DFT results

Within DFT-r2SCAN, an O atom (bonded to 1 In and 3 Ga; 3.37 Å from the defect) at an O vacancy holding one H (charge -1; as H on metal; the missing O was bonded to 1 In, 2 Ga and 1 Zn; nearest metals In at 1.6 Å, Ga at 2.0 Å, Ga at 2.1 Å, Zn at 2.7 Å and Ga at 3.5 Å) in amorphous In-Ga-Zn-O (In:Ga:Zn = 2:3:1) (remark: such values missed their lab check; a learned potential made the glass; it may ionize in a larger cell; metals trap two of the electrons, and in HSE06 such forms are almost never as stable as charge +1; the sign means little, as η is near 1) is found to have a ¹⁷O quadrupolar coupling constant C_Q of 2.17 MHz and an electric-field-gradient (EFG) asymmetry η of 0.98.

Within rev-vdW-DF2, the reaction Al(iPr-amd)Cl2* → AlCl2* + iPr-amd* on Al-terminated NiAl(100) (iPr-amd: N,N'-diisopropylacetamidinate) (remark: this method puts whole depositions too far uphill) is found to have a reaction energy relative to isolated adsorbed species, without coadsorbate interactions of -0.14 eV.

Within r2SCAN ΔSCF on r2SCAN+rVV10 geometries, an N atom (in NH; bonded to H, and to O of the surface; donating an H bond to O) of reacted atomic N (turned into NH (with H from the slab, on O)) on hydroxylated α-Al2O3(0001) termination with 15.3 μ-OH/nm² (0.73 nm⁻² coverage) (remark: its lab check passed, but had no case like this; other products may be lower; less sure, as electrons probably drifted into a level that the hole pulls down; about the mean of a spin-split line) is found to have a N 1s binding energy (referenced to the vacuum level of the adsorbate-free surface, calibrated to one measured line) of 403.72 eV.

An ordered monolayer of the thiol C11H24OS (R-SH → RS* + H*, R = 11-hydroxyundecyl, H* on a surface anion) on bare SnO2(110) in the rutile structure (2-molecule cell, 3.11 molecules/nm²) was studied in rev-vdW-DF2 (remark: this kind of calculation missed its lab check; sensitive to the slab's thickness; such tilts were far too large), where its mean tilt angle θ of the tails relative to the surface normal equals 59.5 °.